First-principles data

bare TiN(100) against amorphous SiO<sub>2</sub> terminated by 4.1 OH per nm², initial uptake of trimethylaluminium with no inhibitor, precursor partial pressure 10 Pa | transition-state theory on optB88-vdW//r²SCAN+rVV10 (no better than guessing on published processes) (remark: r2SCAN+rVV10 missed its lab check on sticking probabilities; first steps on ideal surfaces, not a film's selectivity; one patch of a glass that a learned potential made; the limits are for a further step that takes 1 s or no time; the slab has a lower form; this approach missed its lab check on selectivity; uptake on TiN(100) may be too high) | lower limit of log10 of the uptake rate on TiN(100) over that on SiO2 (250 °C) -6.0 | lower limit of log10 of the uptake rate on TiN(100) over that on SiO2 (350 °C) -6.1 | upper limit of log10 of the uptake rate on TiN(100) over that on SiO2 (250 °C) 0.0 | upper limit of log10 of the uptake rate on TiN(100) over that on SiO2 (350 °C) -3.3